Calculated properties

## SrMg4O5 [C2/m]
mBJ results
calculated smallest direct gap: 5.517 eV

## ZrMo2O8 [C2/m], +1.6% uniaxial strain along [001], other dimensions held
TASK results
calculated smallest direct gap: 3.900 eV